Calculated properties

When ScHfSn in No. 129 is calculated with r2SCAN meta-GGA, the N(E) within ~0.2 eV of EF is 0.547 states/eV per atom.